Simulation summary

## CuH4NiO4 (P-1, #2)
rVV10 results
lattice parameter a: 3.259 angstrom
cell length b: 4.591 angstrom
unit cell dimension c: 5.484 angstrom
density ρ: 3.889 g/cm^3
⟨d_NN⟩: 1.188 angstrom

## GeSiO4 (P21), +1.5% uniaxial strain along [100]
PBEsol results
lattice parameter a: 5.074 angstrom
cell length b: 5.036 angstrom
unit cell dimension c: 7.032 angstrom
density ρ: 3.044 g/cm^3
⟨d_NN⟩: 1.665 angstrom
shortest O–neighbor distance in the first coordination shell: 1.620 angstrom